Simulation summary

At the PBEsol level, the point defect Sc(Ca) in monoclinic CaV2O5 (space group P21/m) (1 in 4) (remark: doubtful: it relaxed to a cell whose proportions differ from the given one's by over 8%) shows a total magnetic moment per cell of 0.003 μB and a largest atomic spin magnetic moment of 0.879 μB.
At the r2SCAN+rVV10 level, the point defect W(Se) (site 1 of 2) in γ-gallium selenide (space group R3m) (1 in 14) (remark: doubtful: the moment doesn't fit the electron count, so bands are partly filled on this k-mesh) shows a total magnetic moment per cell of 2.518 μB and a largest atomic spin magnetic moment of 1.848 μB.
At the HSE06 level, W substituting for Mo in Ba2CoMoO6 (space group Fm-3m) (1 in 4) shows a total magnetic moment per cell of 12 μB and a largest atomic spin magnetic moment of 2.743 μB.
According to r2SCAN+rVV10, the point defect W(Cd) in orthorhombic Ag2CdSiS4 (space group Pmn21) (1 in 4) has a total magnetic moment per cell of 2 μB and a largest atomic spin magnetic moment of 1.004 μB.
According to r2SCAN, the point defect Fe(Zn) (site 3 of 4) in orthorhombic Zn6SSe5 (space group Pmm2) (1 in 24) has a total magnetic moment per cell of 4 μB and a largest atomic spin magnetic moment of 3.430 μB.
According to r2SCAN, Ru substituting for Co (13-fold site) in Ti5Co4Pd (space group P4/mmm) (1 in 16) (remark: doubtful) has a total magnetic moment per cell of 12.4 μB.
At the rVV10 level, the point defect Sb(Se) (site 2 of 4) in monoclinic SiSe2 (silicon diselenide) (space group P21/c) (1 in 16) shows a total magnetic moment per cell of 1 μB and a largest atomic spin magnetic moment of 0.301 μB.
At the EV93 level, a neutral I vacancy (site 1 of 2) in KNa2YI6 (space group R3) (30-atom cell) shows a total magnetic moment per cell of 1.001 μB and a largest atomic spin magnetic moment of 0.296 μB.